{"compound": "Pt6SnPb5", "space_group": "R32", "system": "-0.75% (0001) biaxial strain", "method": "DFT-r2SCAN", "remark": "without LO-TO splitting", "highest-frequency Γ mode without LO–TO splitting [cm⁻¹]": 168}
{"compound": "AgPbF6", "space_group": "P-1", "system": "with the lattice vectors of AgSnF6", "method": "DFT-r2SCAN", "remark": "without LO-TO splitting", "highest-frequency Γ mode without LO–TO splitting [cm⁻¹]": 529}
{"compound": "BaSr2NiO4", "space_group": "C2/c", "method": "DFT-HSE06", "remark": "without LO-TO splitting", "highest-frequency Γ mode without LO–TO splitting [cm⁻¹]": 625}
{"compound": "MgSiF6", "space_group": "R-3", "method": "DFT-HSE06", "remark": "without LO-TO splitting", "highest-frequency Γ mode without LO–TO splitting [cm⁻¹]": 742}
{"compound": "YAlSi2O7", "space_group": "C2", "method": "DFT-r2SCAN", "remark": "without LO-TO splitting", "highest-frequency Γ mode without LO–TO splitting [cm⁻¹]": 994}
{"compound": "Pb3Sn2S2Se3", "space_group": "R3m", "method": "DFT (LDA)", "remark": "without LO-TO splitting", "highest-frequency Γ mode without LO–TO splitting [cm⁻¹]": 224}
{"compound": "Sr2IrCd", "space_group": "Cm", "system": "+0.75% (001) biaxial strain", "method": "MACE-MPA-0 (machine-learned potential)", "remark": "without LO-TO splitting", "highest-frequency Γ mode without LO–TO splitting [cm⁻¹]": 161}
{"compound": "L12 Au3Cu", "system": "+2% (110) biaxial strain", "method": "PET-MAD-S 1.6 (machine-learned potential)", "remark": "without LO-TO splitting", "highest-frequency Γ mode without LO–TO splitting [cm⁻¹]": 153}
{"compound": "Hf2VMo2", "space_group": "R-3m", "system": "+2.4% uniaxial strain along [11-20]", "method": "DFT-PBEsol", "remark": "without LO-TO splitting", "highest-frequency Γ mode without LO–TO splitting [cm⁻¹]": 217}
{"compound": "Hg4LaCd", "space_group": "P4/mmm", "method": "DFT-r2SCAN", "remark": "without LO-TO splitting", "highest-frequency Γ mode without LO–TO splitting [cm⁻¹]": 104}
{"compound": "InGa4Al2Sb7", "space_group": "R3m", "method": "DFT-r2SCAN", "remark": "without LO-TO splitting", "highest-frequency Γ mode without LO–TO splitting [cm⁻¹]": 327}
{"compound": "Rh2ZnAl", "space_group": "P4/mmm", "method": "DFT-PBEsol", "remark": "without LO-TO splitting", "highest-frequency Γ mode without LO–TO splitting [cm⁻¹]": 349}